compound & space group & method & result \\
\hline
trigonal CaMgCoSnS4 & P3m1, no. 156 & r²SCAN & largest atomic moment 2.34 μB; magnetisation 0.00 T; size of the spin polarisation at Fermi level 5 %; lead of parallel spins over the best other order -126 meV per magnetic atom \\
orthorhombic Fe2Sc2OF10 & Fmmm, no. 69 & r2SCAN+U & formation energy -3.33 eV per atom \\
rhombohedral Be3SiB2 & R-3m, no. 166 & HSE06 & theoretical band gap 0.00 eV \\
RaLa2Y2Sc2HfO12 & P1 & r²SCAN & volume 14.0 Å³ per atom \\
hexagonal Ca5P3 & P6_3/mcm, no. 193 & r2SCAN+rVV10 & volume 24.4 Å³ per atom \\
monoclinic Cs3LaBi2Se6 & C2/m, no. 12 & r2SCAN+rVV10 & net magnetic moment 0.00 μB per atom \\
orthorhombic IrI2Br2 & Immm, no. 71 & r2SCAN+rVV10 & volume 32.7 Å³ per atom \\
monoclinic Sn2VO6 & P2_1, no. 4 & r2SCAN+U+rVV10 & largest atomic moment 0.81 μB; magnetisation 0.00 T; lead of parallel spins over the best other order -2 meV per magnetic atom \\
orthorhombic BaWCu2 & Pmma, no. 51 & r²SCAN & formation energy 0.06 eV per atom \\
MgRu2O6 & P42/mnm & r²SCAN & volume 10.6 Å³ per atom \\
orthorhombic Ni3RuSb3 & Cmcm, no. 63 & r2SCAN+rVV10 & formation energy -0.19 eV per atom \\
monoclinic Ca2TiTcO6(010) slab & P2_1/c, no. 14 & r²SCAN & surface energy 1.42 J/m² \\